| crystal | space group | method | remark | calculated bandgap [eV] |
|---|---|---|---|---|
| praseodymium zirconium sulfide (Pr2ZrS5) | Pnma, #62 | HSE06 | 4f levels left out | 1.80 |
| SrSmInSeS3 | Pnma, #62 | HSE06 | 4f levels left out | 2.39 |
| MgAl2Te3Se | Aem2, #39 | r2SCAN+rVV10 | - | 1.30 |
| ordered Sn0.75Ge0.25O2 | Cmmm, #65 | an optimally tuned hybrid with spin-orbit coupling | - | 3.55 |